{"formula": "Sc2HfN3", "sg": "I4/mmm, No. 139", "xc": "DFT (r2SCAN)", "K0 [GPa]": 238}
{"formula": "6H-perovskite Ba3CoSb2O9", "xc": "r2SCAN+U", "K0 [GPa]": 114}
{"formula": "wurtzite aluminum nitride", "sg": "P63mc, No. 186", "xc": "DFT-PBEsol", "K0 [GPa]": 201, "experiment": "bulk modulus 202 GPa (wurtzite)"}
{"formula": "Ge2Te3", "sg": "C2/m", "xc": "r2SCAN+D4", "K0 [GPa]": 10}